Simulation summary

At the HSE06+D3 level, orthorhombic Ge4Se9 [Pca21] shows a ΔE_f of -0.26 eV atom⁻¹. According to r²SCAN+D4, the (001) surface of Hf4Bi3Te [Pmmn] has a work function φ of 4.36 eV. At the DFT-r2SCAN level, the P(i) defect in monoclinic NbZr5C5 [C2/m] shows a binding energy for single-P insertion of 1.72 eV, a ΔV on adding one P atom of 10.8 Å³ and a ΔM_tot of the cell on adding one P atom of 0.00 Bohr magnetons. At the DFT-r2SCAN level, Ca2LuNbO6 [P21/c] shows a modulus of rigidity of 88 GPa and an E of 223 GPa. According to DFT-PBEsol, InTaSe2 [P-6m2] has an incompressibility of 53 GPa. According to DFT-r2SCAN, orthorhombic Cu13Pd3 [Amm2] has a modulus of rigidity of 54 GPa and an E of 145 GPa. At the r²SCAN+rVV10 level, orthorhombic Sn2NaSe3 [Immm] shows a ΔE_f of -0.70 eV atom⁻¹. At the DFT-r2SCAN level, monoclinic PdAg2F5 [C2/c] shows an atomic volume of 14.3 Å^3/atom. At the DFT-r2SCAN level, Li3Cu8 [P-1] shows a ΔE_f of -0.01 eV atom⁻¹. At the DFT-r2SCAN level, hexagonal Al3Zr3C5 [P63/mmc] shows an atomic volume of 12.2 Å^3/atom. According to HSE06+D3, tetragonal ordered Mg0.8Zn0.2O [I4/m] has an atomic volume of 9.1 Å^3/atom. According to DFT-HSE06, tetragonal Cu2AgAsTe4 [I-42m] has an atomic volume of 28.2 Å^3/atom. At the DFT-HSE06 level, rhombohedral HoKTe2 [R-3m] (remark: 4f levels left out) shows a computed energy gap of 1.93 eV. At the DFT-r2SCAN level, monoclinic Nb2Ca3O8 [C2/m] shows a computed energy gap of 4.69 eV. At the DFT-r2SCAN level, orthorhombic SnCdAsP [I212121] shows a magnetic moment per atom of 0.00 μB per atom. According to DFT-HSE06, orthorhombic Pt3CaO6 [Cmmm] has a smallest HSE06 direct gap between the first and second conduction bands near the band edge (up to 5 eV) of 0.22 eV. According to B3LYP, cubic Cd15BiSe16 [Im-3m] has a volumetric mass density of 6.64 g/cm3 and an energy above the convex hull of competing phases of 224 meV per atom. At the DFT-r2SCAN level, tetragonal HfLu4N5 [I4/mmm] shows a modulus of rigidity of 164 GPa and an E of 387 GPa. According to DFT-r2SCAN, tetragonal Sn3Ru4Sc [I4/mmm] has a magnetic moment per atom of 0.00 μB per atom. According to DFT-r2SCAN, cubic MgY3O [Pm-3m] has a surface energy of the most stable facet and termination of 0.95 J/m² and a WF of the most easily formed facet in its most stable termination of 2.90 eV. At the DFT-PBEsol level, Sc6Mg2C [Fm-3m] shows a ΔE_f of -0.20 eV atom⁻¹. At the r²SCAN+rVV10 level, the (101) surface of kesterite Cu2ZnSnSe4 [I-4] shows a surface formation energy of 0.56 J/m². According to DFT-HSE06, orthorhombic Tm2BaS4 [Pnma] (remark: 4f levels left out) has a computed energy gap of 2.63 eV. According to r²SCAN+rVV10, rhombohedral Pb2SeI2 [R-3m] has a magnetic moment per atom of 0.00 μB per atom.